Task: estimate the PET-OMat-S+D3(BJ) (machine-learned potential) result for WRe2S2Se4 (Cm).
Answer: Hill shear modulus 32.42 GPa, Hill-averaged Young's modulus 80.60 GPa and Poisson's ratio (Voigt–Reuss–Hill average) 0.243

Task: estimate the PET-OMat-S (machine-learned potential) result for monoclinic CsVS₂ (C2/c).
Answer: Hill shear modulus 6.09 GPa, Hill-averaged Young's modulus 16.15 GPa, Poisson's ratio (Voigt–Reuss–Hill average) 0.326, v_L (polycrystal) 2.695 km/s, polycrystalline shear wave velocity 1.369 km/s and Debye temperature (elastic) 144.3 K

Q: What does PET-OMAD-S (machine-learned potential) give for MoSi2-type Zr₂Pd (I4/mmm)?
A: The Hill shear modulus is 40.01 GPa, the Hill-averaged Young's modulus is 108.2 GPa, the C11 is 176.7 GPa, the C12 is 98.97 GPa, the C13 is 110.9 GPa and the C33 is 124.2 GPa.

Task: estimate the PET-OMat-S (machine-learned potential) result for tetragonal Cr₃FeAl₄ (P4/mmm) (remark: not the ground state).
Answer: Hill shear modulus 78.01 GPa, Hill-averaged Young's modulus 193.2 GPa, C11 187.5 GPa, C12 88.86 GPa, C13 96.09 GPa and C33 172.0 GPa

Q: What does GGA-PBEsol give for tetragonal B₅N₄P (I-4m2)?
A: The Hill shear modulus is 291.2 GPa, the Hill-averaged Young's modulus is 666.6 GPa, the C11 is 695.2 GPa, the C12 is 48.34 GPa and the C13 is 172.2 GPa.

Task: estimate the PET-MAD-S 1.6 (machine-learned potential) result for K2SnHfSe4 (P2/m).
Answer: Hill shear modulus 25.42 GPa, Hill-averaged Young's modulus 62.56 GPa, Poisson's ratio (Voigt–Reuss–Hill average) 0.231, v_L (polycrystal) 3.768 km/s, polycrystalline shear wave velocity 2.230 km/s and Debye temperature (elastic) 242.0 K

Task: estimate the GGA-PBEsol result for orthorhombic In₃P₂As (Pmn2₁).
Answer: Hill shear modulus 30.38 GPa, Hill-averaged Young's modulus 78.50 GPa, Poisson's ratio (Voigt–Reuss–Hill average) 0.292, empirical-model Hv 4.587 GPa, v_L (polycrystal) 4.519 km/s and polycrystalline shear wave velocity 2.449 km/s

Task: estimate the PET-MAD-S 1.6 (machine-learned potential) result for In2Al4AsP3Sb2 (C2).
Answer: Hill shear modulus 31.44 GPa, Hill-averaged Young's modulus 80.80 GPa, highest Γ-point phonon frequency of the simulation cell 394.8 cm^-1, excess enthalpy over a mechanical mixture of Imm2 InAl₂P₂Sb and Imm2 InAl₂As₂Sb 0.285 meV/atom, Poisson's ratio (Voigt–Reuss–Hill average) 0.285 and empirical-model Hv 4.747 GPa

Task: estimate the PET-OMAD-S (machine-learned potential) result for Mo2GeSi3 (P4/mmm).
Answer: Hill shear modulus 150.6 GPa, Hill-averaged Young's modulus 359.1 GPa, C11 402.9 GPa, C12 63.59 GPa, C13 94.28 GPa and C33 447.5 GPa

Q: What does vdW-DF-cx give for Rb3BiF6 (R3)?
A: The Hill shear modulus is 9.96 GPa, the Hill-averaged Young's modulus is 26.94 GPa, the C11 is 58.12 GPa, the C12 is 35.20 GPa, the C13 is 21.35 GPa and the C33 is 29.59 GPa.

Q: What does MACE-MPA-0 (machine-learned potential) give for Sc2HfAlN (P4/mmm)?
A: The Hill shear modulus is 82.45 GPa, the Hill-averaged Young's modulus is 202.0 GPa, the C11 is 203.8 GPa, the C12 is 73.11 GPa, the C13 is 72.86 GPa and the C33 is 264.4 GPa.

Q: What does GGA-PBEsol give for trigonal RbPbTlBr₆ (P312)?
A: The Hill shear modulus is 3.20 GPa, the Hill-averaged Young's modulus is 8.67 GPa, the C11 is 20.56 GPa, the C12 is 14.37 GPa and the C13 is 7.65 GPa.

Q: What does GGA-PBEsol give for trigonal CaOsRuO₆ (P312) (remark: doubtful)?
A: The Hill shear modulus is 42.77 GPa, the Hill-averaged Young's modulus is 112.8 GPa, the C11 is 220.7 GPa, the C12 is 127.2 GPa, the C13 is 68.23 GPa and the C33 is 95.55 GPa.

Q: What does MACE-MPA-0 (machine-learned potential) give for monoclinic Rb₂BiSbO₄ (C2)?
A: The Hill shear modulus is 13.01 GPa, the Hill-averaged Young's modulus is 32.46 GPa, the highest Γ-point phonon frequency of the simulation cell is 565.7 cm^-1, the excess enthalpy over a mechanical mixture of C2/c RbSbO₂ and C2/c RbBiO₂ is 0.487 meV/atom, the Poisson's ratio (Voigt–Reuss–Hill average) is 0.248 and the v_L (polycrystal) is 2.731 km/s.

Q: What does SevenNet-l3i5+D3(BJ) (machine-learned potential) give for tetragonal La₃YO₄Br₂I₂ (I4mm)?
A: The Hill shear modulus is 20.32 GPa, the Hill-averaged Young's modulus is 50.18 GPa, the highest Γ-point phonon frequency of the simulation cell is 539.5 cm^-1, the excess enthalpy over a mechanical mixture of P4mm Y₂O₂BrI and P4mm La₂O₂BrI is 5.434 meV/atom and the Poisson's ratio (Voigt–Reuss–Hill average) is 0.234.

Q: What does GGA-PBEsol give for half-Heusler HfIrAs?
A: The Hill shear modulus is 63.54 GPa, the Hill-averaged Young's modulus is 170.3 GPa, the C11 is 246.1 GPa, the C12 is 143.9 GPa, the C44 is 73.50 GPa and the Poisson's ratio (Voigt–Reuss–Hill average) is 0.340.

Task: estimate the HSE12s result for trigonal Ti₂N (P-3m1) (remark: doubtful: the cell is unstable against strain in DFT).
Answer: Hill shear modulus 98.06 GPa, Hill-averaged Young's modulus 254.6 GPa, C11 448.1 GPa, C12 67.69 GPa, C13 102.5 GPa and C33 452.9 GPa

Task: estimate the SevenNet-l3i5 (machine-learned potential) result for rhombohedral MgCdZn₂S₄ (R3m).
Answer: Hill shear modulus 21.15 GPa, Hill-averaged Young's modulus 56.91 GPa, C11 90.97 GPa, C12 47.55 GPa, C13 42.14 GPa and C33 106.4 GPa

Task: estimate the SevenNet-l3i5 (machine-learned potential) result for tetragonal La₂Rh₄CuNiB₂ (I4/mmm).
Answer: Hill shear modulus 33.19 GPa, Hill-averaged Young's modulus 92.48 GPa, C11 194.9 GPa, C12 140.9 GPa, C13 102.6 GPa and C33 216.4 GPa

Task: estimate the PET-OMat-S+D3(BJ) (machine-learned potential) result for rhombohedral ScSb₃Se₆ (R3m).
Answer: Hill shear modulus 18.45 GPa, Hill-averaged Young's modulus 47.32 GPa, C11 74.45 GPa, C12 27.17 GPa, C13 22.51 GPa and C33 44.68 GPa

Task: estimate the PET-OMAD-S (machine-learned potential) result for orthorhombic BeTe (Cmc2₁).
Answer: Hill shear modulus 40.42 GPa, Hill-averaged Young's modulus 98.76 GPa, highest Γ-point phonon frequency of the simulation cell 525.7 cm^-1, Poisson's ratio (Voigt–Reuss–Hill average) 0.222, v_L (polycrystal) 4.696 km/s and polycrystalline shear wave velocity 2.808 km/s

Task: estimate the GGA-PBEsol result for cubic Pt₄Al₇Sn (P-43m).
Answer: Hill shear modulus 38.58 GPa, Hill-averaged Young's modulus 105.8 GPa, highest Γ-point phonon frequency of the simulation cell 316.2 cm^-1, excess enthalpy over a mechanical mixture of Fm-3m PtSn₂ and Fm-3m PtAl₂ 14.12 meV/atom, Poisson's ratio (Voigt–Reuss–Hill average) 0.372 and v_L (polycrystal) 4.714 km/s

Q: What does PET-OMAD-S (machine-learned potential) give for YWN3 (P21/m)?
A: The Hill shear modulus is 44.98 GPa, the Hill-averaged Young's modulus is 114.8 GPa, the Poisson's ratio (Voigt–Reuss–Hill average) is 0.276, the v_L (polycrystal) is 4.637 km/s, the polycrystalline shear wave velocity is 2.578 km/s and the Debye temperature (elastic) is 343.2 K.

Q: What does PET-OMAD-S+D3(BJ) (machine-learned potential) give for rhombohedral K₄ZnSb₂ (R-3m)?
A: The Hill shear modulus is 4.87 GPa, the Hill-averaged Young's modulus is 13.24 GPa, the C11 is 24.30 GPa, the C12 is 11.59 GPa, the C13 is 8.49 GPa and the C33 is 34.85 GPa.